At the r²SCAN+rVV10 level, a surface O atom (bonded to H and Si, and to Mo of the adsorbate; donating an H bond to O; 0.3 Å below the adsorbate-free surface's top heavy atom) beside intact adsorbed MoOCl4 on low-cristobalite SiO₂ (101) facet terminated by single silanols at 4.9/nm² (θ = 0.61 nm⁻²) shows a bonded O–H distance of 0.98 Å, a bonded O–Si distance of 1.66 Å, an O(surface)-Mo(adsorbate) bond distance of 2.47 Å and a H···O distance of the donated hydrogen bond of 2.07 Å.

At the r²SCAN+rVV10 level, a surface O atom (bonded to H and 2 Al, and to Ti of the adsorbate; donating 2 H bonds to O; 0.1 Å above the adsorbate-free surface's top heavy atom) beside intact adsorbed Ti(OiPr)4 on hydroxylated α-Al₂O₃(0001) slab carrying 15.3 bridging OH groups per square nanometer of surface (θ = 0.73 nm⁻²) shows a bonded O–H distance of 0.98 Å, a distance from O to its nearest bonded Al neighbour of 1.86 Å, a longest O-Al bond distance of 2.10 Å, an O(surface)-Ti(adsorbate) bond distance of 2.46 Å and a closest H···O contact among donated hydrogen bonds of 2.00 Å.

At the r²SCAN+rVV10 level, a surface O atom (bonded to H and 2 Hf; 0.3 Å below the adsorbate-free surface's top heavy atom) beside intact adsorbed O3 on hydroxylated m-HfO₂(1̄11) with terminal and bridging OH coverages of 2.3 and 2.3 nm⁻² (θ = 0.76 nm⁻²) shows a bonded O–H distance of 0.96 Å, a distance from O to its nearest bonded Hf neighbour of 2.19 Å and a longest O-Hf bond distance of 2.29 Å.